Computed values

| crystal | symmetry | case | theory | remark | result |
|---|---|---|---|---|---|
| θ-Al2O3 | - | Ga–Si defect pair (Ga(Al)–Si(Al)), charge 0, spin 1/2, on the Al site with 4 O at a mean 1.77 Å and the Al site with 4 O at a mean 1.77 Å, about C1 symmetry, nucleus: O with 2 Al at 1.82 to 1.83 Å and 1 Ga at 1.84 Å, 3.34 Å from the atom with the most spin | HSE | this charge is never the stable one | isotropic ¹⁷O hyperfine constant A_iso -86.1 MHz; anisotropic ¹⁷O hyperfine coupling constant b (A∥ = a + 2b) -8.66 MHz; nuclear quadrupole coupling constant of ¹⁷O 3.51 MHz; EFG asymmetry parameter η 0.65; atomic spin population (Voronoi partitioning) 0.061 electrons; s-orbital spin population in the atom's PAW sphere 0.009 electrons |
| monoclinic HfO2 | P21/c | C on O's site next to Mg on Hf's site, charge +1, spin 1/2, on the O site with 3 Hf at a mean 2.08 Å, about C1 symmetry, nucleus: O with 1 C at 1.43 Å, 2 Hf at 2.19 to 2.21 Å and 1 Mg at 2.46 Å, 1.43 Å from the atom with the most spin | DD-PBE0 on HSE06 geometries | - | isotropic ¹⁷O hyperfine constant A_iso -11.8 MHz; anisotropic ¹⁷O hyperfine coupling constant b (A∥ = a + 2b) -17.2 MHz; nuclear quadrupole coupling constant of ¹⁷O -7.27 MHz; atomic spin population (Voronoi partitioning) 0.098 electrons |